Calculated properties

According to r²SCAN, an O atom (bonded to 3 In; 3.54 Å from the defect) at an O vacancy holding one H (charge -1; as H on metal; the missing O was bonded to 3 In and 1 Ga; nearest metals Ga at 1.7 Å, In at 1.9 Å, In at 2.4 Å, In at 2.5 Å and In at 3.6 Å) in In-Ga-O in the amorphous phase (In:Ga at. ratio 3:1) (remark: not checked against measurements; a learned potential made the glass; it may ionize in a larger cell; metals trap two of the electrons, and in HSE06 such forms are almost never as stable as charge +1; without the cell's charged background, about 0.2 eV higher per unit of positive charge; with the core hole its sign may differ) has an initial-state O 1s core-level shift (CLS) from the mean O binding energy in the defect-free film of -0.44 eV and an initial-state O 1s core-level binding energy shift relative to the same atom in the defect-free structure of -0.09 eV.

At the HSE06 on r²SCAN+rVV10 geometries level, a CuYP2Se6 monolayer isostructural with monolayer CuInP2S6 (relaxed from a polar start, dipole pointing up) (remark: not checked against measurements; another form is lower than the polar one) shows an Ev(Γ) vs. top-surface vacuum level of -6.301 eV and a CBM energy at the K point referenced to the top-surface vacuum level of -3.861 eV.

According to optB86b-vdW on r²SCAN geometries, vacancy-assisted iridium migration in Mo1 Si2 [#139] (starting from Ir on Si's site and a vacancy of Si, whose lowest pair has Ir moved to Mo's site, rich limits set by the pure elements or spontaneous vacancies, ignoring other compounds) (remark: the same calculation in r2SCAN missed its lab check; may not be converged with the cell's size; an upper bound; diffusion in real samples may be far faster) has an activation energy for diffusion including vacancy formation in the molybdenum-rich limit of 1.63 eV and an activation energy for diffusion including vacancy formation in the silicon-rich limit of 2.31 eV.

At the r²SCAN+rVV10 level, the band of the Si-O stretch of O bonded to Ge and Si (mixed with the bend of OH bonded to Ge; Ge-O stretch of O bonded to Ge and Si; 2 modes per cell) at the reacting site before the step Ge-O-H* + Hf(NMe2)4 → Ge-O-Hf(NMe2)3* + HNMe2 (earlier: GeCl4 binds at O-H and loses Cl as HCl, then H2O replaces the grafted group's Cl with OH, releasing HCl (three times)) on Q³ α-cristobalite SiO2(101) surface (4.9 SiOH nm⁻²) (1.6 nm² cell) (remark: not checked against measurements) shows an IR intensity per cell with the field normal to the surface of 330 km/mol.

At the r²SCAN-D4/SMD//B3LYP-D4 level, GaN etching by aqueous HF2⁻ plus NH4⁺ (cluster Ga(OH)2(H2O)-NHGa(OH)2(H2O), Ga-N bond broken) (3 further explicit waters, etchant at 1 mol/L, its parts already together, a path on which the metal first binds the new group) (remark: this method missed its lab check; includes the metal's uptake of water; the metal may hold too few waters; forms with a further bridge, which can be much lower, were left out) shows a Gibbs free energy of the first transition state (Ga-F bond formation) relative to the separated reactants at 25 °C of -13.2 kJ mol⁻¹.

At the RPBE//r²SCAN+rVV10 level, the reaction GeH3CH3(g) → GeH2CH3* + H* (dissociative adsorption) at neighbouring atoms of two dimers in one row (bare Si and bare Si) on clean Si(001)-(2×1) (2.36 nm² cell) (remark: r2SCAN+rVV10 missed its lab check on barriers) shows an energy barrier measured from the adsorbed state of 0.38 eV.

At the PBEsol (partly with r²SCAN force constants) + T-matrix and Boltzmann transport level, a nickel substitutional on hafnium in monoclinic HfO2 [#14] (charge -2, 2 unpaired electrons, no free-carrier scattering, 1e20 defects/cm³, averaged over directions) (remark: the same calculation in r2SCAN missed its lab check on dopants that give free carriers; the defect's scattering is probably a little low; leaves out scattering by the defect's spin or reorientation; the host's anharmonic force constants fit less well than usual) shows a κ_lat at 300 K with boundary scattering (L = 20 nm) of 4.66 W/m·K, a κ_lat at 300 K with boundary scattering (L = 100 nm) of 6.92 W/m·K and a κ_lat at 300 K with boundary scattering (L = 1000 nm) of 9.49 W/m·K.

According to rev-vdW-DF2, the band of the symmetric Ru-B stretch of B bonded to three Ru (one mode per cell) at the reacting site after the step BH3 → BH2* + H* on bare (0001)-oriented Ru (1.0 nm² cell) (remark: the product may have lower forms) has a mean bond distance of the stretching bonds of 2.093 Å.

At the HSE06-D3(BJ)//r²SCAN+rVV10 level, the etch step (*Ge)2(*GeBr)GeBr + Cl(g) → (*Ge)2GeBrCl + *GeBr• (Cl• breaking the Ge-Ge dimer bond) on Ge(100)-(2×1), with one Br on each dimer atom (1.28 nm² cell) (remark: not checked against measurements; without the halogen atom's spin-orbit coupling) shows a ΔE_ads before reaction (negative if bound) of -0.41 eV, a reaction energy from the separated reactants to the product of -1.31 eV and a reaction energy relative to the separated reactants, at the most favorable site found of -1.39 eV.

According to r²SCAN ΔSCF on r²SCAN+rVV10 geometries, an O atom (in a molecule with no bond to the surface; bonded to H and O; accepting an H bond from O) of intact adsorbed H2O2 on α-Al2O3 (0001) (hydroxylated, bridging OH: 15.3 nm⁻²) (coverage 0.73 per nm²) (remark: less sure, as electrons probably drifted into a level that the hole pulls down) has an O 1s BE (vs. E_vac of the adsorbate-free surface, one-point calibration to experiment) of 539.06 eV, an O 1s CLS relative to the substrate component of 4.82 eV and a final-state (screening) contribution to the O 1s binding energy shift from the substrate line of 1.17 eV.

According to r²SCAN, a Ga atom (bonded to 5 O; 3.91 Å from the defect) at an O vacancy (charge 0; the missing O was bonded to 1 In and 2 Ga; nearest metals In at 1.6 Å, Ga at 1.7 Å, Ga at 2.4 Å, Ga at 3.2 Å and Ga at 3.7 Å) in amorphous In-Ga oxide (In:Ga = 1:2) (remark: not checked against measurements; a learned potential made the glass; with the core hole its sign may differ) has an initial-state Ga 1s core-level shift (CLS) from the mean Ga binding energy in the defect-free film of 0.09 eV and an initial-state Ga 1s core-level binding energy shift relative to the same atom in the defect-free structure of -0.04 eV.

At the r²SCAN level, an O atom (bonded to 2 In and 1 Ga; 2.66 Å from the defect) at an O vacancy (charge 0; the missing O was bonded to 2 In, 1 Ga and 1 Zn; nearest metals Ga at 1.4 Å, In at 2.0 Å, In at 2.2 Å, Zn at 2.6 Å and Ga at 3.2 Å) in amorphous In-Ga-Zn oxide (In:Ga:Zn = 3:1:1) (remark: not checked against measurements; a learned potential made the glass; it may ionize in a larger cell; with the core hole its sign may differ) shows an initial-state O 1s core-level shift (CLS) from the mean O binding energy in the defect-free film of 0.07 eV and an initial-state O 1s core-level binding energy shift relative to the same atom in the defect-free structure of 0.15 eV.

According to r²SCAN with a full core hole, an O atom (neighbours Ga at 1.90 Å (which has 5 O), Zn at 1.93 Å (4 O), Zn at 1.97 Å (5 O), In at 2.64 Å (5 O); 2.66 Å from the defect) at an O vacancy (charge +2; the missing O was bonded to 2 In, 1 Ga and 1 Zn; nearest metals In at 2.4 Å, In at 2.5 Å, Ga at 2.6 Å, Zn at 2.9 Å and Zn at 3.0 Å) in amorphous In-Ga-Zn oxide (In:Ga:Zn = 3:2:1) (remark: such values missed their lab check; a learned potential made the glass) has a chemical shift of the O K absorption edge onset vs. the same atom with the defect absent of -0.49 eV and an O K-edge absorption centroid shift relative to the same atom without the defect of -0.06 eV.

According to r²SCAN+rVV10//rev-vdW-DF2, the reaction Co(Me-amd)2* + O* → Co(Me-amd)* + CH3NC(CH3)(O)NCH3* on Co(0001) (Me-amd: N,N'-dimethylacetamidinate) (remark: the same calculation in rev-vdW-DF2 missed its lab check; its magnetic state may differ from rev-vdW-DF2's; the saddle has no imaginary mode on a rigid slab; the barrier may be too low, as DFT didn't follow the whole path; DFT didn't follow the whole path) has a transition-state energy relative to the separately adsorbed reactants of 1.28 eV.

According to r²SCAN, Hf0.5Zr0.5O2:(Ga,F) in the polar Pca2₁ phase, 3.12% cation-site Ga and 1.56% anion-site F (stress-free, one quasi-random Zr16Hf15GaO63F cell) (remark: not checked against measurements) has an average ion-clamped dielectric constant ε∞ of 4.83.

According to r²SCAN, an O atom (bonded to 4 In; 2.81 Å from the defect) at interstitial H (charge +1; as a hydroxyl; nearest metals Zn at 2.5 Å, Zn at 2.5 Å, In at 2.7 Å, In at 2.7 Å and In at 2.8 Å) in In-Zn-O in the amorphous phase (In:Zn at. ratio 5:1) (remark: not checked against measurements; a learned potential made the glass; without the cell's charged background, about 0.2 eV higher per unit of positive charge; with the core hole its sign may differ) has an initial-state O 1s core-level shift (CLS) from the mean O binding energy in the defect-free film of 0.09 eV and an initial-state O 1s core-level binding energy shift relative to the same atom in the defect-free structure of -0.18 eV.

At the LC-ωPBE-D3(BJ)/SMD//B3LYP-D4 level, the aqueous cleavage of the In-N bond of In(OH)F(H2O)-NHIn(OH)2(H2O) (a cluster model of InN) by HCl (3 further explicit waters, etchant at 1 mol/L, its parts already together, a path on which the metal first binds the new group) (remark: this method missed its lab check; the vibrations don't confirm a saddle; includes the metal's uptake of water; the metal may hold too few waters; forms with a further bridge, which can be much lower, were left out) shows a Gibbs free energy of the first transition state (In-Cl bond formation) relative to the separated reactants at 25 °C of -59.5 kJ mol⁻¹.

At the r²SCAN level, an extra Rh atom in amorphous MgSiO3 (charge -1, mean over cells' lowest sites) (remark: a learned potential made the glass) shows a QB(Rh) of -0.72 e and a total spin magnetic moment of 0.0 μ_B.

According to rev-vdW-DF2, MoO2Cl2* → MoO2Cl* + Cl* on Mo(110) precovered with 3.6 CH3/nm² (1.12 nm² cell) (remark: this method missed its lab check on clean surfaces' barriers) has a transition-state energy relative to the adsorbed reactant of 0.50 eV.

At the r²SCAN+rVV10 level, GaMe3 adsorbed on hydroxylated monoclinic ZrO2(-111), with 2.3 terminal OH, 2.3 bridging OH and 2.3 H2O per nm² (coverage 0.75 per nm², intact) (remark: not checked against measurements; a bond of the surface opens) shows an adsorption energy (negative if bound) of -1.13 eV.

At the r²SCAN+rVV10 level, the band of the antisymmetric Ru-C stretch of CH bonded to two C and Ru (the lower in wavenumber of 2 such; one mode per cell) at the reacting site after the step Ru(EtCp)2 → C14H17Ru* + H* (Ru(EtCp)2 dissociates at a C-H bond of an ethyl's CH3) on bare (111)-oriented Ir (1.0 nm² cell) (remark: the product may have lower forms) shows a mean bond distance of the stretching bonds of 2.181 Å and an axial component of the bond's Cartesian interatomic force constant of 6.4 eV/Å².

At the HSE06 level, Tc on Zn's site in wurtzite ZnO [P63mc] (charge +2, spin 1/2, about Cs symmetry, nucleus: Zn with 4 O at 1.91 to 2.19 Å, 3.02 Å from the atom with the most spin) (remark: the ground state is unsure; the isotropic part lacks core polarization) shows a ⁶⁷Zn Fermi contact parameter a of 17.0 MHz and an axial hyperfine parameter b(⁶⁷Zn) (where A∥ = a + 2b) of 0.45 MHz.

According to PBEsol ΔSCF on r²SCAN+rVV10 geometries, an F atom (bonded to C; F-C 1.37 Å) of intact adsorbed hexafluorobutadiene on bare, unpassivated (100) MgO (coverage 0.71 per nm²) (remark: its lab check passed, but had no case like this; at best metastable, as a reacted form is lower) has a F 1s BE (vs. E_vac of the adsorbate-free surface, one-point calibration to experiment) of 690.92 eV.

According to r²SCAN, a silicon substitutional on gallium paired with a gallium monovacancy in zinc-blende GaP (in its lowest form at each charge) (remark: not checked against measurements) has a minimum eigenvalue of the elastic dipole tensor P(q = -2), electron chemical potential at the VBM (positive for a defect that expands the host) of -9.8 eV, a middle eigenvalue of the elastic dipole tensor, charge state -2, EF at the valence band maximum (positive for lattice expansion) of -9.2 eV and a largest eigenvalue of the defect force-dipole tensor at charge -2, with the Fermi level at the valence band edge (positive when the defect expands the lattice) of -8.0 eV.

At the r²SCAN level, Ga1 In1 O4 Zn1 [#160] (ordered model) shows an on-site force constant of Ga along the softest direction of 17.6 eV/Å², an intermediate principal on-site spring constant k_mid of gallium of 20.7 eV/Å² and a maximum principal value of the onsite force-constant tensor Φii of the gallium atom of 20.7 eV/Å².

According to LAK on r²SCAN geometries, a Zn atom (bonded to 5 O; 3.46 Å from the defect) at an O vacancy with one H 4.1 Å away (charge -1; as H on metal; the missing O was bonded to 2 In and 2 Zn; the metals nearest to the vacant site are Zn at 1.6 Å, In at 1.8 Å, In at 2.5 Å, In at 3.1 Å and Zn at 3.3 Å) in In-Zn-O in the amorphous phase (In:Zn at. ratio 1:1) (remark: such values missed their lab check; a learned potential made the glass; metals trap two of the electrons, and in HSE06 such forms are almost never as stable as charge +1) has a ⁶⁷Zn NQCC (C_Q) of -16.0 MHz.

According to HSE06-D3(BJ) on r²SCAN+rVV10 geometries, a bilayer of GaSe-type Ga2SSe (S-Ga-Ga-Se from the bottom) on PtSe2 midway between AbC AbbA and AbC BccB stacking (sites lettered from the bottom, anions in capitals, strained to a common lattice) (remark: not checked against measurements) has an electrostatic potential of the top vacuum region relative to the bottom one of 290.6 mV.

According to GGA-PBEsol, a single Al adatom on 4H-SiC(0001), with one H on each top Si atom (unreacted with the surface) (remark: the same calculation in r2SCAN+rVV10 missed its lab check) has an adatom adsorption energy vs. free atom, sign chosen so that positive means bound of 0.62 eV.

According to HSE06, cobalt on a lattice site in C [#227] (net spin 0 μB at charge +1 and 1 μB at charge 0) (remark: such values missed their lab check) has a PL FWHM (0 K, electron capture, initial charge +1) of 0.25 eV and a PL FWHM (0 K, hole capture, initial charge 0) of 0.27 eV.

According to r²SCAN, a niobium substitutional on ruthenium in Ru1 Si1 [#221] (remark: not checked against measurements; may not be converged with the cell's size) has a dissolution energy of Nb with elemental bulk Nb and Ru as reference states of 1.52 eV.

At the DD-r²SCAN level, a technetium substitutional on gallium in zinc-blende GaAs [#216] (in its lowest form at each charge) shows a (0/+) level relative to the valence band maximum of 0.19 eV, a d(ET − EV)/dp, +1/0 level of -16 meV/GPa and a pressure dependence of the (+1/0) level depth below EC, d(EC − ET)/dP of 129 meV/GPa.

At the transition-state theory on HSE06-D3(BJ)//r²SCAN+rVV10 level, the reaction Ga(C2H5)3(g) + NH2* → NH(Ga(C2H5)2)* + C2H6(g) (exchange with a surface group; the two bonds swap partners) at a surface In atom on H-terminated InN(0001) apart from the reaction site (H on three top atoms in four, a neighbouring In bears H, 1.30 nm² cell) (remark: not checked against measurements; a higher saddle may lie on the way; a lower path may exist; the saddle covers only a later part of the step; the surface rearranged as it relaxed) shows a base-10 logarithm of the rate constant (s⁻¹) at 400 °C, with the start of the path as the reference state of -0.1, a base-10 logarithm of the rate constant (s⁻¹) at 550 °C, with the start of the path as the reference state of 2.3 and a base-10 logarithm of the rate constant (s⁻¹) at 700 °C, with the start of the path as the reference state of 4.0.